Calculated properties

amorphous Ge₅₀Te₁₂Se₃₈ (at.%)
functional: r2SCAN+rVV10
remark: a learned potential made the glass
mass density: 4.963 g/cm3
E: 29.6 GPa
average coordination number Z: 2.97
average bond length: 2.539 angstrom
E_form: -0.0647 eV/atom

amorphous (In₂O₃)₀.₁₉(ZnO)₀.₃₆₉(SnO₂)₀.₂₈₆(ZrO₂)₀.₁₅₅
functional: r2SCAN
remark: a learned potential made the glass
static dielectric constant: 17.5

amorphous B₂O₃–Al₂O₃ (59 mol% B₂O₃, 41 mol% Al₂O₃)
functional: r2SCAN with HSE06's shift
remark: a learned potential made the glass
calculated optical gap E_opt from Tauc extrapolation: 6.88 eV
index of refraction at 633 nm: 1.553

amorphous Hf62Sc38 oxide
functional: r2SCAN+rVV10
remark: a learned potential made the glass
mass density: 7.632 g/cm3
E: 149 GPa
average coordination number of the cations: 6.29
average bond length: 2.107 angstrom
E_form: -3.76 eV/atom

amorphous (Al₂O₃)₀.₄₇₄(Y₂O₃)₀.₂₈₁(SrO)₀.₂₄₆
functional: r2SCAN
remark: a learned potential made the glass
static dielectric constant: 11.4

amorphous hafnium zirconium lanthanum oxide (Zr/(Hf+Zr+La) = 0.36, La/(Hf+Zr+La) = 0.25)
functional: r2SCAN+rVV10
remark: a learned potential made the glass
mass density: 7.232 g/cm3
E: 127 GPa
average coordination number of the cations: 6.60
average bond length: 2.221 angstrom
E_form: -3.73 eV/atom

amorphous Ag₁₇Ga₁₃Se₇₀ (at.%)
functional: r2SCAN+rVV10
remark: a learned potential made the glass
mass density: 5.375 g/cm3
E: 28.0 GPa
average coordination number Z: 3.28
average bond length: 2.541 angstrom
E_form: -0.160 eV/atom

amorphous (SiO₂)₀.₈₈₉(Ta₂O₅)₀.₁₁₁
functional: HSE06
remark: a learned potential made the glass
calculated E_g (with band tails): 5.39 eV

amorphous Zn54Ge30Mg9Ga7 oxide
functional: r2SCAN+rVV10
remark: a learned potential made the glass
mass density: 4.978 g/cm3
E: 88.3 GPa
average coordination number of the cations: 4.42
average bond length: 1.927 angstrom
E_form: -1.79 eV/atom

amorphous Sb24Te76
functional: r2SCAN with HSE06's shift
remark: a learned potential made the glass
index of refraction at 1550 nm: 4.906

amorphous Ge₃₉As₃₁Se₃₀ (at.%)
functional: r2SCAN
remark: a learned potential made the glass
static dielectric constant: 17.6

amorphous Ge₃₂As₁₃Te₅₅ (at.%)
functional: r2SCAN with HSE06's shift
remark: a learned potential made the glass; this method failed a lab check: Tauc gap, between like materials
calculated optical gap E_opt from Tauc extrapolation: 0.458 eV

amorphous Co₈₃Zr₁₂Hf₅ (at.%)
functional: r2SCAN
remark: a learned potential made the glass
mass density: 8.995 g/cm3
average coordination number Z: 12.5
average bond length: 2.627 angstrom
E_form: -0.0271 eV/atom

amorphous (Al₂O₃)₀.₅₂(P₂O₅)₀.₂₇(B₂O₃)₀.₂₁
functional: r2SCAN+rVV10
remark: a learned potential made the glass
mass density: 2.491 g/cm3
E: 74.5 GPa
average coordination number of the cations: 4.00
average bond length: 1.649 angstrom
E_form: -2.83 eV/atom

amorphous Al₀.₄₂Si₀.₃₅Hf₀.₂₃O₁.₂₄N₀.₃₇
functional: r2SCAN with HSE06's shift
remark: a learned potential made the glass
calculated optical gap E_opt from Tauc extrapolation: 4.62 eV
index of refraction at 633 nm: 1.827

amorphous Si₀.₅₃Mg₀.₃₉B₀.₀₈O₁.₂₄N₀.₂₂
functional: r2SCAN
remark: a learned potential made the glass
static dielectric constant: 6.93

amorphous As22Sb18Se41S19
functional: r2SCAN with HSE06's shift
remark: a learned potential made the glass
index of refraction at 1550 nm: 2.963

amorphous Ge₃₃Te₁₆Se₅₁ (at.%)
functional: r2SCAN+rVV10
remark: a learned potential made the glass
mass density: 4.532 g/cm3
E: 18.2 GPa
average coordination number Z: 2.66
average bond length: 2.444 angstrom
E_form: -0.143 eV/atom

amorphous Al59Zr26Hf10Si5 oxynitride with 46% N
functional: r2SCAN
remark: a learned potential made the glass
static dielectric constant: 14.7

amorphous Ni83Si9Zr8
functional: r2SCAN
remark: a learned potential made the glass
mass density: 8.445 g/cm3
average coordination number Z: 12.1
average bond length: 2.522 angstrom
E_form: -0.173 eV/atom

amorphous Ge₂₃As₁₅Te₆₂ (at.%)
functional: r2SCAN with HSE06's shift
remark: a learned potential made the glass; this method failed a lab check: Tauc gap, between like materials
calculated optical gap E_opt from Tauc extrapolation: 0.646 eV

amorphous (ZrO₂)₀.₅₇(TiO₂)₀.₂₃(WO₃)₀.₂
functional: r2SCAN
remark: a learned potential made the glass
static dielectric constant: 22.0

amorphous (HfO₂)₀.₆₉₇(Ta₂O₅)₀.₁₂₄(SiO₂)₀.₁₈
functional: r2SCAN with HSE06's shift
remark: a learned potential made the glass
calculated optical gap E_opt from Tauc extrapolation: 4.96 eV
index of refraction at 633 nm: 2.037

amorphous Ge₃₆Sb₁₇Te₃₂S₁₅ (at.%)
functional: r2SCAN
remark: a learned potential made the glass
static dielectric constant: 36.5

amorphous In₂O₃–Al₂O₃ (64 mol% In₂O₃, 36 mol% Al₂O₃)
functional: r2SCAN+rVV10
remark: a learned potential made the glass
mass density: 5.715 g/cm3
E: 118 GPa
average coordination number of the cations: 5.20
average bond length: 2.044 angstrom
E_form: -2.29 eV/atom

amorphous (Al₂O₃)₀.₃₁₆(HfO₂)₀.₄₄₇(ZrO₂)₀.₂₃₇
functional: r2SCAN with HSE06's shift
remark: a learned potential made the glass
calculated optical gap E_opt from Tauc extrapolation: 5.61 eV
index of refraction at 633 nm: 1.935

amorphous Zr₀.₅₃Al₀.₄₇O₁.₅₁N₀.₁₇
functional: r2SCAN with HSE06's shift
remark: a learned potential made the glass
calculated optical gap E_opt from Tauc extrapolation: 4.22 eV
index of refraction at 633 nm: 2.071

amorphous (ZnO)₀.₅₆₂(SiO₂)₀.₃₁₅(Ga₂O₃)₀.₁₂₄
functional: r2SCAN with HSE06's shift
remark: a learned potential made the glass
index of refraction at 633 nm: 1.774

amorphous (ZnO)₀.₁₄(HfO₂)₀.₀₆(SiO₂)₀.₀₅(TeO₂)₀.₇₅
functional: r2SCAN with HSE06's shift
remark: a learned potential made the glass
calculated optical gap E_opt from Tauc extrapolation: 3.83 eV
index of refraction at 633 nm: 2.101

amorphous Ge₁₅Te₈₅ (at.%)
functional: r2SCAN+rVV10
remark: a learned potential made the glass
mass density: 5.548 g/cm3
E: 19.2 GPa
average coordination number Z: 2.44
average bond length: 2.746 angstrom
E_form: 0.0931 eV/atom

amorphous Mo₆₁Cu₂₃Al₁₆ (at.%)
functional: r2SCAN
remark: a learned potential made the glass
mass density: 8.651 g/cm3
average coordination number Z: 12.6
average bond length: 2.778 angstrom
E_form: 0.185 eV/atom

amorphous Ge₇As₂₇Te₅₄.₁Se₁₁.₉ (at.%)
functional: HSE06
remark: a learned potential made the glass
calculated gap without tail states: 1.43 eV